Compound & Space group & System & Functional & Remark & Result \\
\hline
HfO$_2$($\bar{1}$11) (monoclinic, hydroxylated, 2.3 terminal OH + 2.3 bridging OH + 2.3 H$_2$O per nm²) & - & surface Hf atom (bonded to 6 O, and to N of the adsorbate; 1.9 Å below the adsorbate-free surface's top heavy atom) beside reacted Hf(NEtMe)4 (turned into C12H33HfN4 (with H from the slab, on Hf and O)), adsorbed at an areal density of 0.76/nm² & r²SCAN ΔSCF on r²SCAN+rVV10 geometries & its lab check passed, but had no case like this; other products may be lower; less sure for a transition metal in a compound & hafnium 4f7/2 core-electron binding energy shift (ΔCEBE) from the same level in the substrate 0.06 eV; initial-state part of BE(Hf 4f7/2) − BE(substrate Hf 4f7/2) 0.13 eV; screening component of the substrate-referenced hafnium 4f7/2 binding-energy shift -0.07 eV \\
the reaction Mo((CH3)3CN)2(N(CH3)2)2* → Mo((CH3)3CN)(N(CH3)2)2* + (CH3)3CN* on Mo(321) precovered with 9.0 NH per nm² & - & 1.67 nm² cell & harmonic transition-state theory on RPBE//rev-vdW-DF2 & the barrier may be far too high, as the path may not begin at the reactant's lowest pose; the layer rearranges into a higher form than its reference, and a lower one may exist; the search may have missed a lower arrangement of the layer; DFT didn't follow the whole path; may be too fast, as any rise to the separated fragments isn't counted & log10 of the reactive sticking coefficient at 300 °C, neglecting site blocking by the layer -46.4 \\
β-Si3N4(0001) with 6.0 NH2 and 6.0 NH per nm² & - & C atom (in a molecule with no bond to the surface; bonded to H, 2 C and Hf; one of 8 alike) of intact adsorbed Hf(MeCp)2Me(OMe), coverage 0.67 per nm² & r²SCAN ΔSCF on r²SCAN+rVV10 geometries & not checked against measurements & core-level C 1s binding-energy shift (relative to C bonded to H, 2 C and Hf in gaseous Hf(MeCp)2Me(OMe), a mean over 8 such atoms) -0.97 eV; initial-state part of the C 1s shift (relative to C bonded to H, 2 C and Hf in gaseous Hf(MeCp)2Me(OMe), a mean over 8 such atoms) -0.26 eV; final-state (screening) part of the C 1s shift (relative to C bonded to H, 2 C and Hf in gaseous Hf(MeCp)2Me(OMe), a mean over 8 such atoms) -0.71 eV \\
Au_Ta in a-Ta$_{39}$Al$_{14}$N$_{47}$ & - & mean of the per-site values & PBEsol on r²SCAN geometries & not checked against measurements; a learned potential made the glass; some hops differ from the host atom's; some hops don't start from their lowest state; sites were chosen for an easy hop of the host's atom & E$_b$(solute–V_Ta), neighbouring pair, positive for attraction -0.23 eV; Q − Q$_{self}$ for the vacancy hop, with Ta as the self-diffusing atom (barrier difference less binding) -0.71 eV \\
rutile germanium(IV) oxide & - & N$_{\mathrm{O}}$–As$_{\mathrm{Ge}}$ pair, defect charge 0, Cs point symmetry & PBEsol at r²SCAN's lattice & - & N–As bond length at the defect 1.790 angstrom \\
adsorbed WCl$_5$ on tetragonal WSi$_2$(112) (Si termination, 5.6 I/nm² preadsorbed) & - & periodic surface cell of 1.24 square nanometres & rev-vdW-DF2 & the surface itself rearranges; the layer rearranges into a higher form than its reference, and a lower one may exist; the layer has a lower arrangement that the search missed; may include a further rebuilding of the surface & Bader charge on the adsorbate (net) -0.57 e; adsorbate-induced work function change 0.29 eV; highest unscaled harmonic adsorbate frequency ω$_{max}$ 371 1/cm \\
TiSi2 & Fddd & Cd migration by the vacancy mechanism, on Si's site, paired with a vacancy of Si, axes a < b < c & DFT (r2SCAN) & - & QTAIM (Bader) net atomic charge of Cd at the saddle point -0.22 e; local magnetic moment on Cd in the transition state 0 μB; transition-state relaxation volume 13.7 Å³; d$_{min}$(Cd-Si) at the TS 2.63 angstrom; d$_{min}$(Cd-Ti) at the TS 2.66 angstrom \\
TaN & P-62m & Br trapped at a vacancy of N, Br next to 5 Ta and 6 N & RPBE on rescaled r²SCAN geometries & not checked against measurements; the small cell strains the interstitial, raising its energy & ZPE-uncorrected E$_{bind}$(Br_i–vacancy) with attraction taken as positive 3.24 eV; vacancy trap binding energy for the bromine interstitial (attraction positive, r2SCAN ZPVE included) 3.24 eV \\
alpha-aluminum(III) oxide & R$\bar{3}$c, no. 167 & La$_{\mathrm{Al}}$–F$_{\mathrm{O}}$ pair, charge 0, spin 1/2, about C1 symmetry, nucleus: Al with 5 O at 1.81 to 2.03 Å, with the most spin & hybrid DFT (HSE06) & this charge is never the stable one; the isotropic part lacks core polarization & smallest-magnitude principal value of the ²⁷Al hyperfine tensor 651 MHz; ²⁷Al principal hyperfine constant A$_{ii}$ (middle in magnitude) 652 MHz; ²⁷Al principal hyperfine constant A$_{ii}$ (largest in magnitude) 744 MHz \\
bixbyite diindium trioxide & Ia$\bar{3}$, no. 206 & Mo$_{\mathrm{In}}$–Mg$_{\mathrm{In}}$ pair, charge +1, spin 1/2, on the In site with 6 O at a mean 2.18 Å and the In site with 6 O at a mean 2.19 Å, about C1 symmetry, nucleus: In with 6 O at 2.10 to 2.39 Å, 3.39 Å from the atom with the most spin & hybrid DFT (HSE06) & - & C$_Q$(¹¹⁵In) -102 MHz; quadrupole asymmetry parameter 0.72; net spin within the atom's Voronoi cell 0.002 electrons; site-projected net spin of s character (PAW sphere) 0.002 electrons; p-orbital spin population in the atom's PAW sphere 0.001 electrons \\
Cu & Fm-3m & free-standing 1.24 nm thick (111) film, 6 atomic layers, with 9 Cl atoms/nm² adsorbed in an ordered layer on the top face, 300 K, current along [1-21] & DFT (r2SCAN) & not checked against measurements; the adsorbed atoms are so close that they probably repel and overlap & ballistic-limit G/W (chemical potential shift Δμ = -0.2 eV) 17.2 G₀/nm; ballistic-limit G/W (chemical potential shift Δμ = -0.1 eV) 17.7 G₀/nm; ballistic-limit G/W (chemical potential shift Δμ = +0.1 eV) 16.7 G₀/nm; ballistic-limit G/W (chemical potential shift Δμ = +0.2 eV) 16.1 G₀/nm \\
one V atom on free-standing monolayer h-BN with a 21.8° tilt boundary of pentagons and heptagons, with N-N bonds & - & - & HSE06+rVV10 on r²SCAN+rVV10 geometries & not checked against measurements; a trap on the path costs more to leave; from below, a trap on the path costs more to leave & top-to-bottom penetration barrier (E$_b$) from the as-landed adsorbed state 0.99 eV; E$_a$ for penetration of the sheet from below, from the landing site 0.97 eV \\
Si dangling bond (backed by two N and one O) with added O near the interface of Si4O5N2 on Si(001) & - & d$_{int}$ = 4.1 Å (in a-Si$_4$O$_5$N$_2$, from interface #1) & hybrid DFT (HSE06) & one site in one model; the passivant also bonds to other atoms; its rebonding leaves an atom further out short of a bond & net spin moment of the cell at charge -1 0.00 μB; O–Si bond length, the shortest bond of the O atom, in charge state -1 1.642 angstrom; IAO charge of the O atom, charge state -1 -0.93 e \\
SiO$_2$(101) (α-cristobalite, 4.9 single silanols/nm²) & - & band of the O-H stretch of weakly hydrogen-bonded OH bonded to Si (the higher in wavenumber of 2 such; 3 modes per cell) at the reacting site before the step O-H* + RuCpEt(CO)2 → O-Ru(C5H5)(CO)2* + C2H6, slab model with a cell area of 1.6 nm² & r²SCAN+rVV10 & such values missed their lab check in r2SCAN+rVV10 & ω$_{harm}$ (intensity-weighted mean) 3773 1/cm; harmonic wavenumber after deuteration (H → D) 2747 1/cm \\
adsorbate-free Ag(111) surface & - & ordered monolayer of the sulfonic acid C8H18O3S (R-SO3H → RSO3* + ½ H2, R = octyl), molecules packed at 3.97 per nm², 2 to a cell & optB88-vdW on rev-vdW-DF2 geometries & not checked against measurements; noisy by about 0.05 eV & Φ$_{bare}$ 4.81 eV \\
non-crystalline Ga-Zn oxide of metal composition Ga:Zn = 2:1 & - & Ga atom (with a share of the trapped electrons; neighbours O at 1.86, 1.87 and 1.92 Å; nearest metal Ga at 2.43 Å; 1.75 Å from the defect) at an O vacancy (charge 0; the missing O was bonded to 2 Ga and 1 Zn; nearest metals Ga at 1.4 Å, Ga at 1.7 Å, Zn at 2.3 Å, Ga at 3.1 Å and Ga at 3.1 Å) & DFT (r2SCAN) & such values missed their lab check; a learned potential made the glass & ⁷¹Ga QCC (C_Q) 11.3 MHz; η (EFG) 0.67 \\
bare CoSi$_2$(111) slab whose topmost trilayer is Si–Co–Si & - & Cl atom (bonded to Sn; one of 2 alike) of intact adsorbed SnCl4, adsorbed at an areal density of 0.91/nm² & RPBE ΔSCF on r²SCAN+rVV10 geometries & not checked against measurements; partly dissociated, with a bond stretched by over 18%; at best metastable, as a reacted form is lower & Cl 2p3/2 binding energy shift relative to Cl bonded to Sn in gas-phase SnCl$_4$ (work function of the adsorbate-free surface added) -3.06 eV \\
2H-WSe$_2$:S (P63/mmc, 6.25% Se-site substitution, [S] = 2.0×10²¹ cm⁻³) & - & layered bulk crystal, periodic neutral dopants, pristine r2SCAN+rVV10 cell, no SOC & TASK on r²SCAN+rVV10 geometries & not checked against measurements; the conduction band edge is ill-defined & doping-induced shift of the lowest level of the split conduction band edge -0.018 eV; spectral weight (split conduction band edge, lowest level) 37 %; ΔE$_C$ on doping, 2nd-lowest sublevel of the split edge 0.031 eV; spectral weight of the second-lowest level of the split conduction band edge 50 %; energy shift due to doping of the third-lowest-lying level of the split conduction band bottom 0.086 eV; third-lowest split CB-edge level spectral weight 12 % \\
initially bare Al(100), then modified (added F: 12.6 per nm²) & - & recoil ejection of AlF from the surface, kick along the outward normal to the group AlF as a whole with ligands that it shared with its neighbours, which has 5 Al-F, 2 Al-Al and 1 F-Al bonds to the surface and whose Al lies 1.16 Å below the highest atom, 1.27 nm² cell at 0 K, one trajectory after a recoil of 13.35 eV & r²SCAN molecular dynamics & - & normal kinetic energy of AlF at 7.27 fs 10.88 eV; normal kinetic energy of AlF at 15.98 fs 7.10 eV; normal kinetic energy of AlF at 24.77 fs 5.67 eV; normal kinetic energy of AlF at 36.08 fs 4.78 eV; normal kinetic energy of AlF at 47.72 fs 4.31 eV; normal kinetic energy of AlF at 59.19 fs 3.87 eV \\
dimerized Si$_{0.5}$Ge$_{0.5}$(100)-(2×1) with all dimer atoms singly capped by chlorine & - & etch step Cl2(g) → Cl (held as an anion, near the surface but with no covalent bond to it) + Cl (on a further Ge and a further Si), with the surface's Ge-Si parted (the first reaction of Cl2 near the Si-Ge back bond of (*Ge)2(*GeCl)SiCl), near the site: one Ge that starts bonded to Si at 2.38, Ge at 2.44, Ge at 2.44 and Ge at 2.45 Å, 1.22 nm² cell & HSE06-D3(BJ)//r²SCAN+rVV10 & r2SCAN+rVV10 missed its lab check on barriers; another bond may react more easily; one random arrangement of the alloy & intrinsic activation barrier (referenced to the adsorbed reactants) 0.69 eV; E$_{TS}$ (relative to separated reactants) 0.48 eV; reverse activation barrier 0.54 eV; overall reaction barrier, taken as the greatest climb from any state to one after it 0.69 eV \\
the reaction Al(Me-amd)Cl* → Al(Me-amd)* + Cl* on Al-terminated NiAl(100) & - & Me-amd: N,N'-dimethylacetamidinate & harmonic transition-state theory on optB88-vdW//rev-vdW-DF2 & the same calculation in rev-vdW-DF2 missed its lab check on barriers & log10 of the rate constant of the forward reaction in s⁻¹ at 200 °C 3.4; log10 of the rate constant of the forward reaction in s⁻¹ at 300 °C 5.0; log10 of the rate constant of the forward reaction in s⁻¹ at 400 °C 6.1; lg(k$_{rev}$/s⁻¹) at 300 °C, site-normalised, unit coverages 5.8 \\
β-gallium sesquioxide & - & Li$_{\mathrm{i}}$–C$_{\mathrm{O}}$ pair, net charge -1, at the O lattice position having 4 Ga atoms 1.87 to 2.07 Å away & DFT (r2SCAN) & such values missed their lab check & initial-state O 1s core-level binding-energy shift relative to the perfect crystal, averaged over 2 atoms 2.2 Å from the defect center -0.58 eV; O 1s E$_B$(defective) − E$_B$(pristine) in the initial-state picture for an atom 2.3 Å from the defect centre -0.35 eV; initial-state O 1s core-level binding-energy shift relative to the perfect crystal, averaged over 2 atoms 3.1 Å from the defect center -0.69 eV; O 1s E$_B$(defective) − E$_B$(pristine) in the initial-state picture for an atom 3.8 Å from the defect centre -0.89 eV; initial-state O 1s core-level binding-energy shift relative to the perfect crystal, averaged over 2 atoms 3.9 Å from the defect center -0.56 eV \\
single Mg interstitial in borosilicate glass containing four B per 15 Si atoms & - & net charge +2, mean of the cells & DFT (r2SCAN) & the glass is a bond-switching model & Bader charge on the magnesium (Mg) atom at the migration transition state 1.77 e; N↑ − N↓ at the saddle point of migration 0.0 μB; distance from Mg to its nearest atom at the transition state of migration 1.96 angstrom; deformation energy of the glass at the diffusion transition state 2.29 eV \\
amorphous In-Ga-Zn oxide (In:Ga:Zn = 1:4:1) & - & Ga atom (bonded to 4 O; 3.90 Å from the defect) at interstitial H (charge -1; as a hydroxyl; nearest metals Ga at 2.5 Å, Ga at 2.6 Å, In at 2.8 Å, Ga at 2.8 Å and Ga at 3.6 Å) & DFT (r2SCAN) & such values missed their lab check; a learned potential made the glass; metals trap two of the electrons, and in HSE06 such forms are almost never as stable as charge +1 & ⁷¹Ga QCC (C_Q) 20.1 MHz; η (EFG) 0.34 \\